DFT results

## NbO2 [I41/amd]
HISS results
electronic density of states near the Fermi level (within about 0.2 eV): 0.168 states/eV per atom
G_Hill: 112.7 GPa
polycrystalline Young's modulus (Hill): 289.8 GPa
energy relative to the I41/a phase: 156.5 meV per atom
Voigt-Reuss-Hill Poisson ratio ν_VRH: 0.285
longitudinal wave speed c_L in a polycrystal: 7.924 km/s
experimental value: NbO2 (tetragonal, I41/a): shear modulus 97.7 GPa (298 K, Hill average from single-crystal constants, ultrasonic pulse), Poisson's ratio 0.319 (296 K, Hill average from single-crystal constants, ultrasonic pulse), longitudinal speed of sound 7.877 km/s (298 K, Hill average from single-crystal constants, ultrasonic pulse)

## CrCo3 [Pmmn, no. 59]
r2SCAN meta-GGA results
remark: doubtful
formation enthalpy: 0.13 eV per atom

## WIr2Co [I4/mmm], spins parallel
DFT-LDA results
magnetic moment: 0.32 μB per atom

## Sr2MnMoO6 [I4/m, no. 87]
vdW-DF-cx results
remark: doubtful: it includes the strain energy of another functional's geometry
formation enthalpy: -2.67 eV per atom

## Cu2BrI, 2D slab
GGA-PBEsol results
remark: doubtful
conduction band minimum below the vacuum level: 3.38 eV

## Co2FeB2 [P4/mbm, no. 127]
SevenNet-0 (machine-learned potential) results
formation enthalpy: -0.32 eV per atom

## W3Mo3Pt2 [P-4m2, no. 115], +1.2% biaxial strain in the (001) plane
optPBE-vdW results
V/N: 16.0 Å^3/atom

## MoPt4 [I4/m, no. 87]
MEAM (force field) results
bulk elastic modulus: 271 GPa

## Ru3Pt2Ni [C2/m, no. 12]
r2SCAN meta-GGA results
electronic density of states near the Fermi level (within about 0.2 eV): 1.189 states/eV per atom
G_Hill: 154.2 GPa
polycrystalline Young's modulus (Hill): 393.5 GPa
Voigt-Reuss-Hill Poisson ratio ν_VRH: 0.276
longitudinal wave speed c_L in a polycrystal: 5.718 km/s
polycrystalline transverse sound velocity: 3.182 km/s

## BaSrAl4S8 [C222, no. 21], +2% biaxial strain in the (100) plane
TPSSh results
calculated smallest valence-to-conduction band gap at the same k-point: 4.865 eV

## SrPbIn2Al2Te8 [P422, no. 89]
GGA-PBEsol results
remark: without LO-TO splitting
maximum zone-center phonon frequency (no LO-TO splitting): 314 cm⁻¹

## MnNbZn4 [F-43m, no. 216]
PET-OMat-S (machine-learned potential) results
remark: without LO-TO splitting
maximum zone-center phonon frequency (no LO-TO splitting): 334 cm⁻¹